First-principles data

formula  space group  system  functional  absolute Seebeck coefficient S(T = 900 K) at doping level N = 1e+18 cm⁻³ [μV K⁻¹]  absolute Seebeck coefficient S(T = 900 K) at doping level N = 1e+19 cm⁻³ [μV K⁻¹]  absolute Seebeck coefficient S(T = 900 K) at doping level N = 1e+20 cm⁻³ [μV K⁻¹]  absolute Seebeck coefficient S(T = 900 K) at doping level N = 1e+21 cm⁻³ [μV K⁻¹]
cubic K2PtBr6  Fm-3m  electrons  HSE06 with spin–orbit coupling  -627  -430  -237  -78